r2SCAN run on Y8P3S4 (space group R-3m) finished: B0 = 87 GPa
r²SCAN+rVV10 run on Pt4Si (space group P4/nmm) finished: B0 = 252 GPa